Calculated properties

K2La2AlNb2O10 (I4/mmm) by r²SCAN => formation energy -3.12 eV/atom
monoclinic WAs$_{2}$O$_{7}$ (C2) by r2SCANh => formation energy -1.56 eV/atom
trigonal Ag$_{7}$Sr$_{4}$Se$_{8}$ (P3m1) by r²SCAN => formation energy -1.04 eV/atom
orthorhombic thorium digermanide (Cmcm) by r²SCAN => formation energy -0.65 eV/atom
pyrite-type palladium(II) fluoride by r2SCAN0 => formation energy -1.68 eV/atom [experimental value: formation enthalpy -495 kJ/mol, or -1.71 eV/atom (cubic (fluorite-type))]
tetragonal WHfC$_{2}$ (I4$_{1}$/amd) by r²SCAN => formation energy -0.43 eV/atom
Zr8C2N (C2/m) by r2SCAN+rVV10 => formation energy -0.71 eV/atom
rhombohedral Sn$_{2}$Ta$_{3}$C$_{2}$ (R$\bar{3}$m) by r²SCAN => formation energy -0.34 eV/atom